{"compound": "chalcopyrite-type ZnSiP2", "system": "Ni(Zn) center, 1 of 8 replaced", "method": "DFT (r2SCAN)", "ΔE_sub [eV]": 1.01}
{"compound": "Al1 Ga1 Nb1 Ti1", "space_group": "Pmmm, no. 47", "system": "Sn(Al) center, 1 of 8 replaced", "method": "DFT (PBEsol)", "electronic density of states near the Fermi level (within about 0.4 eV) [states/eV per atom]": 0.555}
{"compound": "(100)-oriented ordered CdS0.4Se0.6 surface", "space_group": "Imm2, no. 44", "system": "film 6.3 angstroms in thickness", "method": "DFT (r2SCAN)", "IP [eV]": 5.97}
{"compound": "(100)-oriented Ag1 Se2 Y1 surface", "space_group": "P-42_1m, no. 113", "system": "film 13.2 angstroms in thickness", "method": "DFT (PBEsol)", "surface formation energy [J/m²]": 0.59}
{"compound": "ordered In0.5Ga0.5P", "space_group": "Cm, no. 8", "method": "hybrid DFT (HSE06)", "calculated largest energy gap near the Fermi level [eV]": 1.845, "calculated HOMO-LUMO energy gap ΔE_HL [eV]": 1.845, "experimental value": "In0.5Ga0.5P (phase not stated): band gap 1.83 eV (p-type layer in tandem cell)"}
{"compound": "Bi2 Ca1 O6 Sn1", "space_group": "R3, no. 146", "system": "neutral He(i) center, vs. pure elements, 40 atoms/cell", "method": "TPSS", "remark": "doubtful: it includes the strain energy of another functional's geometry", "E_form [eV]": 0.82}
{"compound": "Sr2NiCu3Si2", "space_group": "P3m1", "method": "hybrid DFT (HSE06)", "remark": "doubtful: it includes the strain energy of another functional's geometry", "ΔH_f [eV per atom]": -0.33}
{"compound": "Ag1 As3 Ge2", "space_group": "Cc, no. 9", "method": "SevenNet-0 (machine-learned potential)", "volume per atom [A^3/atom]": 25.2}
{"compound": "(101)-oriented Ni8 P1 surface", "space_group": "I4/mmm, no. 139", "system": "film 9.4 angstroms in thickness", "method": "hybrid DFT (HSE06)", "remark": "doubtful: the cells may be in different spin or electronic states, so their differences needn't come from the stated change", "electronic density of states near the Fermi level (within about 0.2 eV) [states/eV per atom]": 0.210, "spin polarization around the Fermi energy [%]": -5.72, "maximum site-projected spin moment [μ_B]": 1.017}
{"compound": "V5Cr4Ni", "space_group": "P4/mmm", "system": "(101) surface, 8.5 Å film", "method": "DFT (PBEsol)", "electronic density of states near the Fermi level (within about 0.2 eV) [states/eV per atom]": 1.058}
{"compound": "(11-20)-oriented Hf1 N1 Ti1 surface", "space_group": "P3m1, no. 156", "system": "film 15.5 angstroms in thickness", "method": "SOGGA", "remark": "doubtful: it includes the strain energy of another functional's geometry", "surface formation energy [J/m²]": 2.51}
{"compound": "(110)-oriented C4 Nb1 Ta2 W1 surface", "space_group": "P4mm, no. 99", "system": "film 11.1 angstroms in thickness", "method": "r2SCAN+SOC", "calculated E_g [eV]": 0.00}
{"compound": "D019 MoCo3", "space_group": "P63/mmc", "method": "DFT (r2SCAN)", "electronic density of states near the Fermi level (within about 0.4 eV) [states/eV per atom]": 0.712, "spin polarization around the Fermi energy [%]": 8.23, "maximum site-projected spin moment [μ_B]": 0.671}
{"compound": "(001)-oriented Ag4 Zn1 surface", "space_group": "C2/m, no. 12", "system": "film 9.0 angstroms in thickness", "method": "HSEsol", "calculated E_g [eV]": 0.00}
{"compound": "(100)-oriented ordered Ga0.2Al0.8As0.2Sb0.8 surface", "space_group": "Imm2, no. 44", "system": "film 4.3 angstroms in thickness", "method": "DFT (PBEsol)", "E_vac − E_CBM [eV]": 3.80}
{"compound": "Ti2Pt3Cu3", "space_group": "R32", "system": "(10-10) surface, 6.1 Å film", "method": "HSE12s", "calculated E_g [eV]": 0.00}
{"compound": "Al2 Au1 Ti1", "space_group": "P4/mmm, no. 123", "system": "Zr(Ti) center, doped with 12.5% zirconium", "method": "DFT (PBEsol)", "electronic density of states near the Fermi level (within about 0.4 eV) [states/eV per atom]": 0.467}
{"compound": "(100)-oriented Ti5 W1 Zn2 surface", "space_group": "I4/mmm, no. 139", "system": "film 11.3 angstroms in thickness", "method": "DFT (r2SCAN)", "surface formation energy [J/m²]": 2.09}
{"compound": "Al2 C1 Mn2 Y1", "space_group": "P4/mmm, no. 123", "system": "Si(C) center, 1 of 4 replaced", "method": "DFT (r2SCAN)", "a [Å]": 4.011, "cell parameter along the c axis [Å]": 5.565, "average distance from the impurity site to the 4 nearest atoms [Å]": 2.219, "atomic volume change ΔΩ/Ω_0 [%]": 4.253}
{"compound": "Cu4 Mn1 Pd1", "space_group": "F-43m, no. 216", "system": "Re(Mn) center, 1 of 4 replaced", "method": "PET-OMat-S (machine-learned potential)", "ΔE_sub [eV]": 1.69}
{"compound": "IrAlO4", "space_group": "I41md", "method": "DFT (r2SCAN)", "electronic density of states near the Fermi level (within about 0.4 eV) [states/eV per atom]": 0.296}
{"compound": "Cr2 Mn1 Ti1", "space_group": "F-43m, no. 216", "system": "Sn(Cr) center (next to 4 Cr and 4 Ti), 1 of 16 replaced", "method": "DFT (r2SCAN)", "a [Å]": 5.825, "average distance from the impurity site to the 8 nearest atoms [Å]": 2.638, "atomic volume change ΔΩ/Ω_0 [%]": 2.614}
{"compound": "Al2 Ga8 Zn1", "space_group": "P4/mmm, no. 123", "system": "neutral V(Ga) center (site 2 of 3), supercell size: 33 atoms", "method": "DFT (r2SCAN)", "electronic density of states near the Fermi level (within about 0.4 eV) [states/eV per atom]": 0.363}
{"compound": "(100)-oriented Ag3 Mn1 S4 surface", "space_group": "I-42m, no. 121", "system": "film 11.2 angstroms in thickness", "method": "DFT (PBEsol)", "electronic density of states near the Fermi level (within about 0.2 eV) [states/eV per atom]": 0.271, "spin polarization around the Fermi energy [%]": 96.35, "maximum site-projected spin moment [μ_B]": 2.194}
{"compound": "C7 Ta4 Zr3", "space_group": "C2/m, no. 12", "system": "Hf(Zr) center (site 1 of 2), 1 of 9 replaced", "method": "DFT (r2SCAN)", "ΔE_sub [eV]": -0.11}
{"compound": "(11-20)-oriented In1 Sc1 Zn1 surface", "space_group": "P6_3mc, no. 186", "system": "film 8.9 angstroms in thickness", "method": "MACE-MPA-0 (machine-learned potential)", "surface formation energy [J/m²]": 1.04}
{"compound": "Ag1 C1 N1 S1", "space_group": "C2/c, no. 15", "system": "B(C) center, 1 of 8 replaced", "method": "rMS-RPBEl", "remark": "doubtful: it includes the strain energy of another functional's geometry", "ΔE_sub [eV]": 0.73}
{"compound": "Al5 Pd1 Y3", "space_group": "P31m, no. 157", "system": "neutral Pd(Y) center, vs. pure elements, 27 atoms/cell", "method": "TPSS", "remark": "doubtful: it includes the strain energy of another functional's geometry", "E_form [eV]": 1.76}
{"compound": "Ga3 Ni1", "space_group": "P4_2/mnm, no. 136", "method": "MACE-MPA-0 (machine-learned potential)", "ΔH_f [eV per atom]": -0.23}
{"compound": "InCrO3", "space_group": "R-3", "method": "r2SCAN+rVV10", "calculated E_g [eV]": 1.91}
{"compound": "(010)-oriented eta-AuSn4 surface", "space_group": "Ccce, no. 68", "system": "film 5.9 angstroms in thickness", "method": "hybrid DFT (HSE06)", "calculated E_g [eV]": 0.00}
{"compound": "LaScAl2", "space_group": "Fm-3m", "method": "optB88-vdW", "electronic density of states near the Fermi level (within about 0.4 eV) [states/eV per atom]": 0.554}